Computed values

Compound & Space group & System & Theory & Remark & Result \\
\hline
Si5C & P-4m2 & neutral Si vacancy (site 3 of 6), 48-atom cell & HSEsol & doubtful & electronic density of states near the Fermi level (within about 0.4 eV) 0.099 states/eV per atom \\
CdHgTe2 & P3m1 & thallium substituting for mercury (Tl_Hg), 1 in 9 & SevenNet-l3i5 (machine-learned potential) & - & substitution energy 0.03 eV \\
Cd4ZnO5 & R3m & gallium substituting for zinc (Ga_Zn), 1 in 4 & HSE06 hybrid DFT & - & substitution energy -1.01 eV \\
MgYAl4 & - & thin (100)-oriented layer, about 9 Å thick ({11-20} on the underlying hexagonal axes) & HSE06 hybrid DFT & - & calculated band-gap energy 0.00 eV \\
Rh5Ge7 & I4mm & - & HSE06 hybrid DFT & - & electronic density of states near the Fermi level (within about 0.4 eV) 0.326 states/eV per atom \\
TaNbC2(11-20) slab & R3m & 7.7 Å film & HSE06 hybrid DFT & - & E_vac − E_F 3.99 eV \\
InGaAsSb(110) slab & P222_1 & 8.6 Å film & PET-MAD-S 1.6 (machine-learned potential) & - & γ_surf 0.48 J/m² \\
ScZr4In5(110) slab & P4/mmm & 8.8 Å film & HSE06 hybrid DFT & doubtful: it includes the strain energy of another functional's geometry & γ_surf 1.34 J/m² \\